Calculated properties

When Cu2Te2Se (space group P-1, #2) is calculated with r2SCAN meta-GGA, the V/N is 24.4 Å3/atom. We ran r2SCAN+rVV10 on HfMo2O8 (space group Pmn21) and found that its V/N is 17.7 Å3/atom. We ran r2SCAN meta-GGA on MgZnO2 (space group P3m1) and found that its V/N is 11.8 Å3/atom. When Be7Al2SiB2O15 (space group R3m, #160) is calculated with r2SCAN meta-GGA, the V/N is 8.1 Å3/atom. We ran r2SCAN+rVV10 on SrPb4Te5 (space group I4/m, #87) and found that its V/N is 35.0 Å3/atom. When InAlO3 (space group R-3, #148) is calculated with HSE06 hybrid DFT, the V/N is 10.4 Å3/atom. We ran r2SCAN meta-GGA on HfTa4Ru (space group P4mm, #99) and found that its V/N is 17.7 Å3/atom. We ran HSE06 hybrid DFT on Li2Ra2(SO4)3 (space group P213, #198) and found that its V/N is 13.7 Å3/atom.